Q: What does r2SCAN ΔSCF on r2SCAN+rVV10 geometries give for a surface Co atom (bonded to 9 Co, and to O and C of the adsorbate; level with the adsorbate-free surface's top heavy atom; one of 2 alike) beside reacted Mo(CO)6 (split into C5MoO5 (on Co) and CO (on Co)) on pristine Co(0001) (areal coverage of 1.19 per square nanometer) (remark: its lab check passed, but had no case like this; its calibration, in a metal, may not carry over; other products may be lower; about the mean of a spin-split line)?
A: The core-level Co 2p3/2 binding energy (from the Fermi level, calibrated to one measured line) is 778.30 eV.

Task: estimate the RPBE ΔSCF on r2SCAN+rVV10 geometries result for a surface Co atom (bonded to 7 Si, and to I of the adsorbate; 0.4 Å below the adsorbate-free surface's top heavy atom) beside intact adsorbed HI on bare CoSi2(111), ending in a Si-Co-Si trilayer (coverage 0.91 per nm²) (remark: its lab check passed, but had no case like this; its calibration, in a metal, may not carry over; at best metastable, as a reacted form is lower).
Answer: core-level Co 2p3/2 binding energy (from the Fermi level, calibrated to one measured line) 778.29 eV